First-principles data

At the r²SCAN+rVV10 level, C15H18N2O2S (space group P-1, triclinic) shows a 2p orbital population per N atom (occupied states) of 3.8, an occupied N 2p band centre relative to the VBM of -4.91 eV, a 3p orbital population per S atom (occupied states) of 1.6 and an occupied S 3p band centre relative to the VBM of -7.24 eV.
According to r²SCAN+rVV10, Ba2LaUS6 (space group P21/c) has a hull distance of 0.0 meV/atom, a cohesive energy of the solid of 5.54 eV per atom, a ρ_calc of 4.88 g/cm³ and a heat of formation with spin-orbit effects included of -2.234 eV per atom.
At the r2SCAN level, Ti5Si (space group P-62m) shows an E_form of -0.25 eV per atom.
According to r2SCAN, PtEu2BaO5 (space group P-4b2, tetragonal) has an unscreened Drude plasma energy of 0.61 eV, a smallest eigenvalue of the unscreened plasma frequency tensor of 0.49 eV, a fraction of incident sunlight absorbed by an opaque specimen of 84 %, a luminous transmittance T_lum for a 10 nm thin film of 86 % and an average interband ε₂ between 800 and 2500 nm of 4.0.
According to r2SCAN, potassium pentavanadate (K3V5O14) (space group P31m, trigonal) has an effective mass of electrons of 2.10 m_e.
According to r2SCAN, Rh6YGe4 (space group P-6m2, hexagonal) has an absorption cross section per particle volume (C_abs/V) for a small sphere immersed in water, 400 to 700 nm of 14 μm²/μm³ and an absorption cross section per particle volume (C_abs/V) for a small sphere immersed in water, 700 to 1350 nm of 4.5 μm²/μm³.
According to r²SCAN+rVV10, Tc2MgO8 (space group P-3m1, trigonal) has a splitting of the top two valence bands of 0.00 eV.
According to r2SCAN, AuAgHfMg (space group F-43m, cubic) has an average Mg Bader charge of 1.59 e, an average Hf Bader charge of 1.65 e, an average Ag Bader charge of -1.18 e and an average Au Bader charge of -2.07 e.
At the r2SCAN level, LaIr2Al3 (space group C2/m) shows a lightness in the CIE L*a*b* color space of 79, a CIELAB a* of 2, a CIELAB b* (+ yellow, − blue) of 7 and a CIELAB chroma C* of 8.
According to r2SCAN, OsErB4 (space group Pbam, orthorhombic) has a smallest boron–boron separation d_min of 1.72 angstrom, a distance between the nearest osmium and boron atoms of 2.24 angstrom and a distance between the nearest erbium and boron atoms of 2.63 angstrom.
At the r²SCAN+rVV10 level, Na3P3O9·6H2O (space group P-1, triclinic) shows a distance between the nearest hydrogen and oxygen atoms of 0.97 angstrom, a distance between the nearest phosphorus and oxygen atoms of 1.47 angstrom and a distance between the nearest sodium and oxygen atoms of 2.29 angstrom.
According to r2SCAN, Hf2ZrTaFe8 (space group P3m1) has a magnetic moment of 1.27 μB/atom.
At the HSE06 level, ZrO5Se (space group C2/c, monoclinic) shows a computed minimum direct band gap of 4.52 eV and a computed band gap with SOC of 4.50 eV.
At the r2SCAN level, Zn2PtPd (space group P4/mmm, tetragonal) shows an average QTAIM atomic volume of Pd of 16.5 Å3, an average QTAIM atomic volume of Pt of 18.3 Å3 and an average QTAIM atomic volume of Zn of 10.6 Å3.
According to r²SCAN+U, NaMnPO4 (space group Cmcm) has an effective mass of electrons of 0.48 m_e.
At the r2SCAN level, Al2GaFe3 (space group Pmmm, orthorhombic) shows a largest spin magnetic moment in an atom-centered sphere of 2.30 μ_B.